First-principles data

When MoWO₆ (space group P4/mmm, tetragonal) (at p = 2.5 GPa) is calculated with MS2 (remark: doubtful: the gap is so narrow that the bands may be crossed or inverted), the calculated lowest direct bandgap is 0.418 eV. We ran PBEsol on Rb₄ZnCdGeSn (space group Cm, monoclinic) (same cell size and shape as Rb₄ZnCdPbSn) and found that its calculated lowest direct bandgap is 0.399 eV. When PbHfS3 (space group R-3) (+1.5% shear strain between [11-20] and [0001]) is calculated with r2SCAN, the calculated lowest direct bandgap is 2.057 eV. When Na₂H₁₁PO₈ (space group Pmn2₁, orthorhombic) (+3% uniaxial deformation along [100], cell otherwise fixed) is calculated with CAM-B3LYP, the calculated lowest direct bandgap is 10.20 eV.